First-principles data

Calculations on the N penetration TS at Al3Ti(110) (Al-terminated) (1.4 N atoms/nm², between its most stable site up to 2.15 Å deep and that 2.15 to 5 Å deep) with rev-vdW-DF2 yield a maximum host-atom displacement Δr_max of 0.22 Å and an elastic strain energy stored in the host lattice of 0.58 eV.
Calculations on gaseous BMe2Ph (name: dimethyl(phenyl)borane) with binary-encounter-Bethe (BEB) theory on G0W0 levels//ωB97X-D3(BJ) (remark: this method missed its lab check) yield a total electron-impact ionization cross section at the peak of 22.7 Å².
Calculations on C in an interstitial position in AlN (charge +1, Cs symmetry, local vibrational mode: the only one, mainly a stretch of N-C) with r2SCAN meta-GGA yield a harmonic isotope shift ν(¹³C) − ν(¹²C) for substitution of the defect C atom of -35.5 1/cm and an isotopic shift in harmonic frequency on replacing ¹⁴N with ¹⁵N at a site 1.24 Å from the defect's C of -28.1 1/cm.
Calculations on the P21/c monoclinic phase of HfO2 with Sc dopants at 6.25% of cation sites and charge-neutralizing O vacancies at 1.56% of sites (clamped to the polar phase's (111) plane at -2% biaxial strain, in its own lowest orientation, one quasi-random Hf30Sc2O63 cell) with HSE06 on r2SCAN+rVV10 geometries (remark: not checked against measurements; the monoclinic phase is strongly distorted) yield a highest occupied state relative to that of the polar Pca2_1 film (anion alignment) of -0.07 eV and a conduction band edge relative to that of the polar Pca21 film, with levels aligned at the anions of 0.32 eV.